Simulation summary

Formula, Space group, System, lab value, Theory, Result
LiHTe, P21/m, -, -, hybrid DFT (HSE06), "calculated direct gap E_g,dir 2.094 eV; hole conductivity effective mass (directional harmonic mean) 0.437 m_e"
LiNbOsSn, F-43m, -, -, hybrid DFT (HSE06), "calculated direct gap E_g,dir 1.909 eV; hole conductivity effective mass (directional harmonic mean) 0.441 m_e"
alpha-boron, -, at 5 GPa, "B (amorphous): smallest direct gap 1.38 eV (film, from spectral dependence of imaginary permittivity, optical constants)", hybrid DFT (HSE06), "calculated direct gap E_g,dir 2.417 eV"
Ge4S2SeTe, Cm, at 1.5 GPa, -, hybrid DFT (HSE06), "calculated direct gap E_g,dir 0.435 eV"
CaZn4Se5, I-4m2, -, -, HISS, "calculated direct gap E_g,dir 2.829 eV"
galena (PbS), Fm-3m, -, "smallest direct gap 0.41 eV (rocksalt, 300 K)", hybrid DFT (HSE06), "calculated direct gap E_g,dir 0.807 eV"
BeZn4S5, I-4m2, on the lattice of BeZn4Se5, -, DFT-PBEsol, "calculated direct gap E_g,dir 1.808 eV"
CsK2Bi, Fm-3m, constrained to the CsK2Sb lattice, -, DFT-PBEsol, "calculated direct gap E_g,dir 0.644 eV"
SrMn2Bi2, I4/mmm, at 0.5 GPa, -, r2SCAN+rVV10, "calculated direct gap E_g,dir 0.825 eV"
Pb4SnSTe4, R-3m, +1% equibiaxial strain in (10-10), -, r2SCAN+rVV10, "calculated direct gap E_g,dir 0.641 eV"
InGaAl2N4, P-42m, -, -, MN15, "calculated direct gap E_g,dir 4.822 eV"
MgCd2ZnSe4, P-42m, -, -, revM11, "calculated direct gap E_g,dir 6.377 eV"
BaTiF6, Cmme, on the lattice of BaZrF6, -, DFT (LDA), "calculated direct gap E_g,dir 4.066 eV"
full-Heusler TaFe2Al, -, "(110) plane strained biaxially by +2.4%, remaining dimensions unchanged", -, mBEEF, "calculated direct gap E_g,dir 0.841 eV"
CsNaHgSe2, I-4m2, -, -, DD-RSH-CAM, "calculated direct gap E_g,dir 1.850 eV"
Pb2SnSe2Te, P-3m1, +1.5% equibiaxial strain in (10-10), -, DFT (r2SCAN), "calculated direct gap E_g,dir 0.474 eV"